orthorhombic LiHS in Pmc2₁ was studied in DD-r²SCANH, where its calculated E_gap equals 6.02 eV. trigonal ZrSeTe in P3m1 (-2.4% biaxial strain in the (0001) plane) was studied in HSE06 hybrid DFT, where its calculated E_gap equals 0.00 eV. monoclinic Co₂SiGe in P2₁ (on the lattice of Ru2SiGe) was studied in PBEsol+DMFT, where its calculated E_gap equals 0.00 eV. MnNbO3 in R-3 was studied in DFT-LDA, where its calculated E_gap equals 0.00 eV. Within r2SCAN meta-GGA, cubic Ni₃SrO₄ in Pm3̄n (on the lattice of CaNi3O4) is found to have a calculated E_gap of 0.00 eV. rhombohedral GaAlIn₂Se₆ in R3m (+1.5% uniaxial strain along [11-20]) was studied in r²SCAN+D4, where its calculated E_gap equals 0.93 eV. Within BLYP, tetragonal ZnHgCdTe₃ in I4mm (at 1 GPa) is found to have a calculated E_gap of 0.00 eV. Within HSE06 hybrid DFT, rhombohedral Ag₃GeF₇ in R3m (+1.5% uniaxial strain along [11-20]) is found to have a calculated E_gap of 2.61 eV.